First-principles data

* O3* on tmm-precovered Ru(0001) (2.9 tmm/nm²), 1.02 nm² cell, tmm: trimethylenemethane: rev-vdW-DF2 (remark: the program warned about an electronic state; includes a transfer of charge that depends on the cell, and is probably overstated; an adsorbed state may be short-lived; only a state on top of the layer, and a chemisorbed one may have been missed; it may split as it lands) q_ads (Bader) -0.55 e, ΔΦ_ads 1.06 eV, highest unscaled harmonic adsorbate frequency ω_max 1016 cm⁻¹
* Ir(CO) adsorbed on Si-terminated IrSi(011) (axes b < a < c) with 15.3 Si per nm² adsorbed beforehand, 1.57 nm² cell: rev-vdW-DF2 (remark: the surface itself rearranges; the layer rearranges into a lower form than its reference; an adsorbed state may be short-lived; the layer is metastable) q_ads (Bader) -1.18 e, ΔΦ_ads 0.14 eV, highest unscaled harmonic adsorbate frequency ω_max 1985 cm⁻¹